Simulation summary

CuAl2BiSe2 [I-4m2]
functional: mBJ
hole effective mass (harmonic mean over directions): 0.241 m_0

orthorhombic CN<sub>2</sub>OS<sub>2</sub> [#19]
functional: r2SCAN+D3(BJ)
remark: doubtful
hole effective mass (harmonic mean over directions): 5.670 m_0

monoclinic ZnNaRbS<sub>2</sub> [#15]
functional: BEEF-vdW
hole effective mass (harmonic mean over directions): 0.977 m_0

cubic TaTlSr<sub>2</sub>O<sub>6</sub> [#225]
functional: DFT-PBEsol
remark: doubtful
hole effective mass (harmonic mean over directions): 0.589 m_0